Simulation summary

Q: What does r2SCAN+SOC give for hexagonal Mo1 S2 Se2 W1 (P-6m2)?
A: The valence-band spin splitting is 440 meV and the spin-orbit-induced spin splitting in the conduction band is 3 meV.

Task: estimate the r2SCAN+U result for trigonal Cr1 Ni1 O6 Pt1 (P-31c).
Answer: maximum ρλ over the transport axes 84.7 ×10⁻¹⁶ Ω m² and charge-current spin polarization Pj -100 %